How well do first-principles methods describe K2Fe4O7 (P-31m)?

Band gap. Measurements give 1.44 eV (optical gap, powder, UV-visible diffuse reflectance). Calculations give 4.07 eV with G0W0@HSE06, 0.42 eV with DFT (PBE), 1.29 eV with r2SCAN meta-GGA, 2.33 eV with r2SCAN+U, 1.33 eV with r2SCAN+rVV10 and 2.32 eV with r2SCAN+U+rVV10.